{"compound": "monoclinic BaO8V3", "space_group": "P21/m", "system": "Pd dopant on a vanadium site (site 3 of 3), 1-in-12 replacement", "method": "HSE06 hybrid DFT", "theoretical gap between filled and empty levels [eV]": 1.441, "net spin moment of the cell [μB]": 3, "largest spin moment on one atom [μB]": 0.762}
{"compound": "CuC4N2H4Cl2", "system": "neutral Cl vacancy defect in a sheet, 26 atoms/cell", "method": "HSE12", "theoretical gap between filled and empty levels [eV]": 1.479, "net spin moment of the cell [μB]": 1, "largest spin moment on one atom [μB]": 0.708}
{"compound": "trigonal Ga5In3S3Se5", "space_group": "P3m1", "system": "As dopant on a Se site (site 5 of 5), 1-in-15 replacement", "method": "BEEF-vdW", "theoretical gap between filled and empty levels [eV]": 0.000}
{"compound": "W3MoS6Se2", "space_group": "P-6m2", "system": "neutral W vacancy (next to 3 S and 3 Se), 36-atom cell", "method": "r2SCAN+rVV10", "theoretical gap between filled and empty levels [eV]": 0.000}
{"compound": "orthorhombic Al5Ga2N7", "space_group": "Imm2", "system": "C dopant on a N site (site 2 of 4), 7.14% C doping", "method": "HISS", "theoretical gap between filled and empty levels [eV]": 2.079, "net spin moment of the cell [μB]": 1, "largest spin moment on one atom [μB]": 0.502}
{"compound": "CrGa3", "space_group": "P42/mnm", "system": "neutral Cr vacancy, 32-atom cell", "method": "HSE06 hybrid DFT", "theoretical gap between filled and empty levels [eV]": 0.153}
{"compound": "orthorhombic O4PbU", "space_group": "Pbcm", "system": "Ga dopant on a Pb site, 1-in-4 replacement", "method": "HSE06 hybrid DFT", "theoretical gap between filled and empty levels [eV]": 1.668, "net spin moment of the cell [μB]": 1, "largest spin moment on one atom [μB]": 0.540}
{"compound": "stannite Cu2HgSiTe4", "method": "PBEsol+D3", "theoretical gap between filled and empty levels [eV]": 0.034}